[r²SCAN] BN [Pmc21]: magnetic moment per atom = 0.00 μB/atom
[r²SCAN] rhombohedral PtMg2Te [R-3m]: magnetic moment per atom = 0.00 μB/atom